InCuO₃ (R3m), substitutional chlorine on the oxygen site (Cl_O) (site 3 of 3), 1 in 21 by optB88-vdW → density of states within about 0.4 eV of the Fermi energy 0.440 states/eV per atom
AlGaSSe₂ (Cc) by PBE0-1/3 → calculated widest DOS gap near the Fermi level E_F 4.519 eV, calculated occupied-unoccupied gap 4.519 eV
ScZn2Ga2 (I4/mmm), (100) surface, 5.9 Å film by r2SCAN+rVV10 → electron work function 4.50 eV
AgNi₂Si, (110)-oriented slab, about 8 Å thick (on the ordered crystal's own axes) by PBEsol → density of states within about 0.2 eV of the Fermi energy 0.498 states/eV per atom
ordered Pt₃Ge₁.₅Si₀.₅ (Amm2) by PBEsol → density of states within about 0.2 eV of the Fermi energy 0.402 states/eV per atom, Hill-averaged shear modulus G_H 56.17 GPa, Young's modulus (Voigt–Reuss–Hill average) 154.0 GPa, Poisson's ratio (Voigt–Reuss–Hill average) 0.371, polycrystalline longitudinal sound velocity 4.277 km s⁻¹, polycrystalline transverse sound velocity 1.938 km s⁻¹
Nb₅Se₄(110) slab (I4/m), 13.9 Å film by HSE06 (remark: doubtful: it includes the strain energy of another functional's geometry) → surface energy γ 0.60 J/m2
Ti2RhSi2 (C2/m), (001) surface, 7.9 Å film by LDA → calculated electronic band gap 0.00 eV
CaO4Cl2, neutral O vacancy in a sheet, 28-atom cell by PBEsol (remark: doubtful) → ionization energy 4.65 eV
CeTeCl (P4/nmm) by r²SCAN → density of states within about 0.2 eV of the Fermi energy 1.792 states/eV per atom, spin polarisation in the vicinity of the Fermi level 100 %, highest spin magnetic moment among all atomic sites 1.006 μ_B
Ti5Se4 (I4/m), Pt substituting for Ti (12-fold site), 1 in 15 by r²SCAN → density of states within about 0.4 eV of the Fermi energy 0.734 states/eV per atom
Sn₂OFBr(110) slab (Cmme), 10.3 Å film by HSE06 → E_vac − E_CBM 2.84 eV
Sc₂Se₃ (Fddd) by PBEsol → V/N 23.2 Å^3/atom